Calculated properties

crystal & system & functional & remark & overall reaction energy per atom removed [eV] \\
\hline
MnCl2(10-14) facet & reaction Mn* + 2 Cl* + 2 THF(g) → Mn vacancy + MnCl2(THF)2(g) at a top Mn atom (originally bonded to 5 Cl), periodic surface cell, 1.58 nm² in area & rev-vdW-DF2//r2SCAN+rVV10 & not checked against measurements & 0.63 \\